Computed values

r2SCAN+rVV10 gives stannite copper manganese tin selenide (#121) an energy of formation of -0.47 eV/atom. r²SCAN gives epsilon1-Cu3Ge (Pmmn) a density of 8.84 g/cm³, an energy above competing phases of 15 meV/atom, a cohesive energy of 3.88 eV/atom and a states at Fermi level of 0.26 per eV per atom. r²SCAN predicts that LiNbO3-type LiUO3 has a bulk modulus of 93 GPa. r²SCAN gives K2AgZnF6 (#123) a volume of 14.8 Å³/atom. r²SCAN gives rubidium calcium tribromide (#62) a volume of 35.1 Å³/atom. r²SCAN predicts that Ni3Zr4S8 (#156) has an energy of formation of -1.47 eV/atom. r2SCAN+rVV10 gives P2Te3 (#8) an exfoliation energy of 15.7 meV/Å². GGA-PBEsol gives ZrTi2Ru (#129) a density of 7.18 g/cm³ and a states at Fermi level of 0.90 per eV per atom.